Calculated properties

Calculations on LaRhSi [P4/nmm, tetragonal] with BLYP yield a lowest optical phonon at the zone centre (negative if imaginary) of 90.36 cm⁻¹.
Calculations on ZrPt4Sn [F-43m, cubic] with BEEF-vdW yield a bulk modulus of 170 GPa.
With HSE06, we obtain for Ga2Al2N3P [Cmm2, orthorhombic] ((001) plane strained biaxially by +1.5%, remaining dimensions unchanged) a calculated band gap of 0.91 eV.
With AM05, we obtain for FeIr7 [Fm-3m] (at 20 GPa) (remark: not the ground state) a magnetic moment of 0.14 μB per atom.
Calculations on rock salt barium monoxide (+2.4% uniaxial strain parallel to [001]) with PBEsol yield a lowest optical phonon at the zone centre (negative if imaginary) of -81.75 cm⁻¹.
Calculations on orthorhombic tungsten monoboride (-0.5% uniaxial strain parallel to [001]) with r2SCAN yield a density of states within about 0.2 eV of the Fermi level of 0.374 states/eV per atom, a mean Fermi velocity of 7.006 10⁵ m/s, an energy relative to the unstrained cell of 0.388 meV/atom and a uniaxial stress, positive in tension of -2.218 GPa.
With r2SCAN, we obtain for K2HfTeO6 [Fm-3m, cubic] ([001] axis strained by +2.4%, remaining dimensions unchanged) (remark: without LO-TO splitting) a highest zone-center phonon of 821 cm⁻¹.
With r2SCAN, we obtain for TiNbMoZn [P4mm, tetragonal] (-3% uniaxial strain parallel to [001]) a lowest optical phonon at the zone centre (negative if imaginary) of 147.3 cm⁻¹.
With PBEsol, we obtain for InGa2AlP4 [I-42m, tetragonal] a volume of 21.4 Å³ per atom.
With r2SCAN, we obtain for In2AlPSb2 [Cm, monoclinic] (at 1 gigapascals) a volume of 29.2 Å³ per atom.
With LDA (VWN), we obtain for L12 MnNi3 [Pm-3m] (-2% uniaxial strain along [110]) a density of states within about 0.2 eV of the Fermi level of 1.296 states/eV per atom, a mean Fermi velocity of 2.149 10⁵ m/s, a spin polarisation near the Fermi level of 16.87 % and a largest spin moment on one atom of 2.934 μB. As measured, unstrained MnNi3 (Pm-3m) has an ordered moment of 3.18 μB (powder, for Mn, ordered, W = 0.905, neutron diffraction).
With HSEsol, we obtain for Ca4YScSe6 [C2/m, monoclinic] a calculated band gap of 0.00 eV.
With r2SCAN, we obtain for Cu2ZnAl2Se5 [Cm, monoclinic] (remark: without LO-TO splitting) a highest zone-center phonon of 390 cm⁻¹.
Calculations on MgHg3S2Se2 [R3m, rhombohedral] with r2SCAN yield a formation energy of -0.42 eV per atom.
Calculations on PbLaAgSeTe2 [Cmcm, orthorhombic] with HSE06 yield a volume of 30.2 Å³ per atom.
Calculations on NbMoSe3Te [P3m1, trigonal] with optB88-vdW (remark: doubtful: it includes the strain energy of another functional's geometry) yield a formation energy of -0.65 eV per atom.
Calculations on InGa3P3Sb [Pm, monoclinic] (+6.75% shear, axes [010] and [100]) with PBE0 yield a calculated smallest direct gap of 1.133 eV, an energy relative to the unstrained cell of 15.34 meV/atom and a shear stress of 3.080 GPa.
With MS-PBEl, we obtain for CdGaSbS [R3m] an electron effective mass of 0.05 electron masses.
With rVV10, we obtain for CuCN [R3m] a volume of 16.1 Å³ per atom.
Calculations on Ti2Mo2Se5Te3 [P3m1, trigonal] with HSE06 (remark: doubtful: it includes the strain energy of another functional's geometry) yield a formation energy of -0.75 eV per atom.
With r2SCAN+rVV10, we obtain for TaGaSeCl4 [C2, monoclinic] (-1% uniaxial strain parallel to [100]) a lowest optical phonon at the zone centre (negative if imaginary) of -26.47 cm⁻¹.
With r2SCAN, we obtain for Cd3Hg2Se5 [I-4m2, tetragonal] (+2% uniaxial strain parallel to [100]) a calculated band gap of 0.25 eV.
Calculations on HgInGaTe4 [I-4, tetragonal] with M05-2X yield a calculated smallest direct gap of 3.745 eV.
With r2SCAN, we obtain for HfTi2ZrN4 [P3m1] a phonon-limited resistivity at 300 K of 23.9 μΩ cm.